Calculated properties

TaBa2KO5 in P4/nmm
functional: r²SCAN
computed band gap: 3.9 eV

Pb2BaTeO6 in Cm
functional: r²SCANh
computed band gap: 3.3 eV